First-principles data

| compound | system | functional | remark | surface segregation energy from a substitutional site in bulk Cu, solute at its most stable site on either fracture surface (negative if bound) [eV] |
|---|---|---|---|---|
| yttrium at the Σ9 (221)[1-10] symmetric tilt grain boundary in fcc copper | 1 solute atom per 0.77 nm² | DFT (r2SCAN) | not checked against measurements | -1.96 |